Simulation summary

orthorhombic Mg5NiPd6 (Immm)
functional: r2SCAN
volume: 15.1 Å³/atom

triclinic Li2FeCrO4 (P-1)
functional: HSE06
theoretical least direct gap: 2.98 eV